We ran rev-vdW-DF2 on solid Ga(C5H10NOS)3 (C5H10NOS has SMILES CCN(CC)C(=O)[S-]) (molecular solid in P-1, primitive cell of 2 formula units, assumed to pack like the corresponding indium compound) and found that its average length of the Ga–O bonds is 2.106 Å, its average length of the Ga–S bonds is 2.404 Å, its nearest O–H distance between neighboring molecules is 2.28 Å, its nearest S–H distance between neighboring molecules is 2.71 Å, its shortest intermolecular H···H distance is 2.13 Å and its nearest Ga–C distance between neighboring molecules is 4.39 Å.

When solid Ga2(C8H14BO)2(Me)4 (C8H14BO has SMILES [O-]B1C2CCCC1CCC2) (molecular crystal, space group Ibam, 2 formula units per primitive cell) is calculated with rev-vdW-DF2, the average length of the Ga–O bonds is 1.995 Å, the average length of the Ga–C bonds is 1.962 Å, the shortest intermolecular H···H distance is 2.21 Å, the nearest C–H distance between neighboring molecules is 2.90 Å and the shortest intermolecular C···C distance is 3.88 Å.